Calculated properties

tetragonal ordered MgSn0.5Si0.5N2 (100) (I-4), 11.8 Å thick
functional: LDA
CBM depth below vacuum: 5.11 eV